Nb5Fe (space group P4/mmm) (+1.6% biaxial strain in the (001) plane, other dimensions held) was studied in r2SCAN+rVV10, where its average DOS within approximately ±0.2 eV of the Fermi level equals 1.061 states/eV per atom, its electron spin polarization in an energy window around E_F equals 7.74 %, its maximum site-projected spin moment equals 2.238 μB, its E(ε) − E(0) equals 9.898 meV per atom and its ⟨σ_∥⟩ (tension positive) equals 5.696 GPa. Within vdW-DF-cx, Be2ScWS3O3 (space group P1, #1) (remark: doubtful: a missing or small moment may come from starting with too little spin, or none) is found to have an average DOS within approximately ±0.2 eV of the Fermi level of 0.479 states/eV per atom. Within MS1, SnTe (space group Pnma, #62) (at 3 GPa) is found to have an average DOS within approximately ±0.2 eV of the Fermi level of 0.059 states/eV per atom. RhCu2Al (space group P4/mmm, #123) was studied in MS2, where its average DOS within approximately ±0.2 eV of the Fermi level equals 0.271 states/eV per atom and its mean magnitude of the group velocity on the Fermi surface equals 6.607 10⁵ m/s. Within WC, NbMo4 (space group R-3m, #166) is found to have an average DOS within approximately ±0.2 eV of the Fermi level of 0.522 states/eV per atom. Within r²SCAN, LaNi2As2 (space group P-3m1, #164) is found to have an average DOS within approximately ±0.2 eV of the Fermi level of 0.678 states/eV per atom, a direction-averaged ω_p of 3.998 eV, an intraband plasma frequency ω_p (E ∥ ab) of 4.034 eV, an intraband plasma energy for polarisation parallel to the c axis of 3.925 eV, a direction-averaged ρλ of 14.14 10⁻¹⁶ Ω m² and an in-plane ρ_0 × λ (⊥ c) of 13.64 10⁻¹⁶ Ω m². HfMo2N2 (space group Immm, #71) was studied in HSE06, where its average DOS within approximately ±0.2 eV of the Fermi level equals 0.329 states/eV per atom. SrMgCu2Ag2 (space group P-3m1, #164) was studied in r2SCAN-L, where its average DOS within approximately ±0.2 eV of the Fermi level equals 0.406 states/eV per atom. Within LDA, VAg (space group P4/nmm, #129) is found to have an average DOS within approximately ±0.2 eV of the Fermi level of 0.914 states/eV per atom. ScHf4Ti (space group Amm2, #38) (+1.2% biaxial strain in the (100) plane) was studied in HSE06, where its average DOS within approximately ±0.2 eV of the Fermi level equals 0.508 states/eV per atom, its E(ε) − E(0) equals 4.178 meV per atom and its ⟨σ_∥⟩ (tension positive) equals 2.433 GPa. TaNbN (space group P-3m1, #164) was studied in OFR2, where its average DOS within approximately ±0.2 eV of the Fermi level equals 0.418 states/eV per atom. Within rVV10, TaCu2 (space group Immm) is found to have an average DOS within approximately ±0.2 eV of the Fermi level of 0.413 states/eV per atom and a mean magnitude of the group velocity on the Fermi surface of 4.553 10⁵ m/s. CaGeN (space group P4/nmm, #129) was studied in WC, where its average DOS within approximately ±0.2 eV of the Fermi level equals 0.172 states/eV per atom. V2Mn (space group I4/mmm, #139) (-1% biaxial strain in the (110) plane) was studied in HISS, where its average DOS within approximately ±0.2 eV of the Fermi level equals 0.346 states/eV per atom, its mean magnitude of the group velocity on the Fermi surface equals 5.785 10⁵ m/s, its E(ε) − E(0) equals 3.395 meV per atom and its ⟨σ_∥⟩ (tension positive) equals -4.646 GPa. Hf2InN (space group R3m, #160) was studied in AM05, where its average DOS within approximately ±0.2 eV of the Fermi level equals 0.375 states/eV per atom and its mean magnitude of the group velocity on the Fermi surface equals 4.652 10⁵ m/s. HfNi5Al4 (space group P4/mmm, #123) was studied in r2SCAN+rVV10, where its average DOS within approximately ±0.2 eV of the Fermi level equals 0.573 states/eV per atom.